## cubic perovskite PTO, Pmmm initial structure
hybrid DFT (HSE06) results
calculated band gap: 2.76 eV